Computed values

## YPdAl₅ (space group No. 123)
HSE results
single-crystal elastic constant C33: 204.7 GPa
single-crystal elastic constant C44: 58.94 GPa
Poisson's ratio from the Hill-averaged bulk and shear moduli: 0.218
longitudinal acoustic velocity (polycrystalline average): 6.531 km/s
S-wave velocity of the polycrystalline material: 3.922 km/s
Debye characteristic temperature from elastic data: 491.1 K

## SrRuCuZn (space group R3m)
r²SCAN results
single-crystal elastic constant C33: 105.2 GPa
single-crystal elastic constant C44: 11.43 GPa
Poisson's ratio from the Hill-averaged bulk and shear moduli: 0.319